formula	space group	theory	magnetic moment per atom [μB per atom]	experimental value
Cs2KScBr6	Fm-3m	DFT-r2SCAN	0.00	-
ZnFeO2	No. 43	r2SCAN+U+rVV10	0.00	-
Cs2LiMoF5	No. 123	r2SCAN+U	0.00	-
manganese ferrite	No. 63	DFT-HSE06	0.00	MnFe2O4 (spinel, Fd-3m): saturation moment per atom = 0.657 μB (approximate)